Task: estimate the DFT (PBE) result for Sn2Ge3SiN8 (space group C2, No. 5) (+3.6% (001) biaxial strain).
Answer: electron effective mass 0.14 m0

Task: estimate the PBE+D3(BJ) result for Se (space group P3121).
Answer: electron effective mass 0.10 m0

Task: estimate the LAK result for YInH6O6 (space group P-6).
Answer: electron effective mass 0.40 m0

Task: estimate the DFT (PBEsol) result for BaHgSe2 (space group R-3m, No. 166).
Answer: electron effective mass 0.33 m0